| formula | space group | system | functional | remark | result |
|---|---|---|---|---|---|
| TaPtZn₂ | P4mm | W substituting for Ta (W_Ta), 1 of 8 replaced | rev-vdW-DF2 | - | density of states N(E) averaged over approximately E_F ± 0.4 eV 0.338 states/eV per atom |
| ScIn₂Hf₄N₇ | C2/m | - | DFT-HSE06 | - | density of states N(E) averaged over approximately E_F ± 0.4 eV 0.131 states/eV per atom |
| TiMnAl₂ | P4/mmm | - | DFT-r2SCAN | - | net magnetization 1.05 μB/atom |
| SrLa₂S₂F₄(100) | I4/mmm | d_slab = 8.0 Å | MS0 | - | electron affinity 2.15 eV |
| CaRuFeSi₂ | I-4m2 | Os substituting for Fe (Os_Fe), 1 of 5 replaced | DFT-PBEsol | - | substitution energy E_sub -0.15 eV |
| AgIn5Sb | I4mm | (100) surface, 6.6 Å film | DFT-PBEsol | doubtful: the cells may differ in a second way, such as a distortion that only some of them made, so their differences needn't come from the stated change | mean nearest-neighbour distance 2.935 Å; film thickness (nucleus to nucleus) 6.841 Å; smallest interatomic separation 2.774 Å |
| YCu₃Al₂ | Cmcm | Zr substituting for Y (Zr_Y), 1 of 4 replaced | DFT-PBEsol | - | density of states N(E) averaged over approximately E_F ± 0.4 eV 0.448 states/eV per atom |
| aluminium antimonide(010) | Cm | d_slab = 4.8 Å | DFT-r2SCAN | doubtful: it includes the strain energy of another functional's geometry | specific surface energy 0.43 J m⁻² |